Calculated properties

crystal  system  theory  remark  result
silanol-terminated SiO2(101) in the α-cristobalite structure, αOH = 4.9 OH/nm² (single silanols only)  reaction O-SiH2(NEt2)* + N2O → O-SiH(NEt2)(OH)* + N2 (oxidant's insertion; following O-H* + SiH2(NEt2)2 → O-SiH2(NEt2)* + HNEt2; the grafted Si is bonded to one O of the surface), 1.63 nm² cell  r²SCAN+rVV10  not checked against measurements  activation barrier (from the adsorbed state) 2.02 eV; transition-state energy (relative to the separated reactants) 1.76 eV; reverse barrier (from the adsorbed products) 5.96 eV; overall barrier (largest rise from any state to a later one, desorption included) 2.02 eV
otherwise H-covered Si(001)-2×1 under +1.5% in-plane strain  reaction Cl* + H* → HCl(g) (recombinative desorption) with one atom from each of two neighbouring top atoms that aren't dimerised (SiH-Cl and SiH-H), 2.44 nm² cell  HSE06-D3(BJ)//r²SCAN+rVV10  r2SCAN+rVV10 missed its lab check on barriers; a lower path may exist  activation barrier 2.22 eV; reverse barrier (from the adsorbed products) 1.43 eV
Si0.5Ge0.5(100)-(2×1), with one H on each dimer atom  etch step (*Si)Si(OH)3 + H2O(g) → *SiH + Si(OH)4(g) (H2O breaking the last Si-Si back bond; once the site has reacted with 2 H2O), at the Si that starts bonded to O at 1.63, O at 1.64, O at 1.65 and Si at 2.36 Å, whose 2.36 Å bond breaks, 1.22 nm² cell  HSE06-D3(BJ)//r²SCAN+rVV10 with a ωB97M-V cluster correction  r2SCAN+rVV10 missed its lab check on barriers; one random arrangement of the alloy  activation barrier (from the adsorbed state) 1.47 eV; transition-state energy (relative to the separated reactants) 1.05 eV